Task: estimate the HSE06+D3(BJ)//r2SCAN+rVV10 result for an individual manganese adatom on the surface of monolayer 1T-HfS<sub>2</sub> (unreacted with the surface) (remark: the same calculation in r2SCAN+rVV10 missed its lab check; the program warned about an electronic state).
Answer: binding energy relative to the free atom (positive = bound) 1.95 eV